DFT results

Within MS1, SnC<sub>2</sub>N<sub>2</sub>Se<sub>2</sub> (space group P-1) (at 1 GPa) is found to have a mean electron effective mass of 1.30 electron masses.
TaMo<sub>2</sub>S<sub>3</sub>Se<sub>3</sub> (space group Cm) was studied in N12, where its density of states within about 0.2 eV of the Fermi level equals 0.377 states/eV per atom.
Ruddlesden–Popper Li<sub>2</sub>SrNb<sub>2</sub>O<sub>7</sub> (space group I4/mmm) (+0.5% biaxial strain in the (001) plane) was studied in PBEsol, where its computed smallest direct gap equals 1.979 eV.
Within r2SCAN, Y<sub>4</sub>SiSe<sub>3</sub> (space group I4/mmm) is found to have a computed band gap of 0.0 eV.
WNb2S4Se2 (space group P3m1) (+4.5% biaxial strain in the (0001) plane) was studied in mBEEF, where its density of states within about 0.2 eV of the Fermi level equals 0.724 states/eV per atom.
TiSn3S7Se (space group R3m) was studied in PBEsol, where its hole mass (harmonic mean over directions) equals 0.789 m_e.
Within r2SCAN, CuAgSn6 (space group R-3) (remark: without LO-TO splitting) is found to have a highest zone-center phonon frequency of 190 cm⁻¹.
Ge<sub>3</sub>S<sub>2</sub>Te<sub>4</sub> (space group P3m1) (at 2 GPa) was studied in rev-vdW-DF2, where its volume equals 24 Å³ per atom.
Within HSE06, CdGd<sub>3</sub>O (space group R-3m) (-2% uniaxial strain along [0001]) is found to have a net magnetic moment of 0.0 μB per atom.
Ca<sub>2</sub>HgO<sub>3</sub> (space group Immm) was studied in HSE06, where its computed smallest direct gap equals 2.680 eV.
Within HSE06, MoPt<sub>2</sub>Al<sub>4</sub> (space group R-3m) is found to have a formation energy of -0.8 eV per atom.
FeMnPtAu<sub>5</sub> (space group Pmm2) was studied in rev-vdW-DF2, where its density of states within about 0.2 eV of the Fermi level equals 0.656 states/eV per atom, its spin polarisation near the Fermi level equals -47.16 % and its largest spin moment on one atom equals 3.841 μB.